| crystal | case | method | remark | result |
|---|---|---|---|---|
| cation-deficient wurtzite Al0.67Sc0.33N with 4.17% of cation sites vacant to compensate Ge on 12.5% of cation sites | 0 GPa, Al24Sc16Ge6N48 quasirandom supercell, single configuration, one polar domain | r²SCAN | the same calculation in r2SCAN+rVV10 missed its lab check | piezoelectric strain coefficient d33 15.8 pm/V; piezoelectric strain coefficient d31 -5.2 pm/V; piezoelectric strain coefficient d15 -2.6 pm/V; effective d33,f of a film clamped by its substrate, along c 10.45 pm/V |
| O-deficient site (V_O) with 2 H added, close to the a-Al2O3/a-InGaZnO4 interface | a-InGaZnO4 side of interface 2, d = 2.5 Å | HISS | one site in one model; shallow levels aren't counted; the passivant doesn't stay bonded at the defect; includes a wider rearrangement of the stack | lowest-formation-energy charge state with the Fermi level at the valence band edge of amorphous InGaZnO4 4 e; stable defect charge for the Fermi level at the bottom of the conduction band of amorphous InGaZnO4 2 e |